{"compound": "cubic Sc2O3", "space_group": "Ia-3", "system": "Ru on Sc's site, on the 8a site with 6 O neighbours at a mean 2.12 Å", "method": "HSE06 hybrid DFT", "Ru–O nearest-neighbour bond length for charge +2 [Å]": 1.96, "displacement of Ru from the lattice site in charge state +2 [Å]": 0.00, "Ru–O nearest-neighbour bond length for charge +1 [Å]": 2.01, "displacement of Ru from the lattice site in charge state +1 [Å]": 0.00, "Ru–O nearest-neighbour bond length for charge 0 [Å]": 2.06, "displacement of Ru from the lattice site in charge state 0 [Å]": 0.00}